{"compound": "adsorbed CH layer on ZrAl₃(110) (D0₂₃ structure, Al-terminated)", "system": "1.47 nm² cell", "method": "RPBE//rev-vdW-DF2", "remark": "not checked against measurements; the surface itself rearranges", "average formation energy per adsorbed species at 10.2 per square nanometre, relative to CH₄ and H₂ in the gas phase [eV]": 1.96}